DFT results

Q: What does DFT (PBE) give for SrIn2P2 (space group P63/mmc)?
A: The density is 4.68 g/cm³, the energy above competing phases is -52 meV/atom and the cohesive energy is 3.26 eV/atom.

Q: What does an optimally tuned hybrid with spin-orbit coupling give for zinc-blende lithium bromide?
A: The theoretical band gap is 8.16 eV.
As measured, LiBr (NaCl structure, Fm-3m) has a band gap of 7.6 eV.

Task: estimate the r2SCAN meta-GGA result for ScMoC2 (space group P63/mmc).
Answer: bulk modulus 255 GPa

Q: What does r2SCAN meta-GGA give for Ca2InO6Ta (space group I4/m)?
A: The net moment is 0.00 μB/atom.